{"compound": "Co3AsP", "space_group": "Pmm2", "method": "r2SCAN+rVV10", "volume per atom [Å3/atom]": 12}
{"compound": "MnFe4Ga3", "space_group": "I4/mmm", "method": "r²SCAN", "density [g/cc]": 7.84, "energy above the lowest-energy combination of other phases [meV atom⁻¹]": 78, "atomization energy per atom [eV atom⁻¹]": 3.88, "DOS at EF [per eV per atom]": 0.55}
{"compound": "TiNb2Fe4Sn", "space_group": "P4/mmm", "method": "r²SCAN", "volume per atom [Å3/atom]": 15}
{"compound": "Cu2Ga5O2N", "space_group": "Cc", "method": "r²SCAN", "ΔEf [eV atom⁻¹]": -0.8}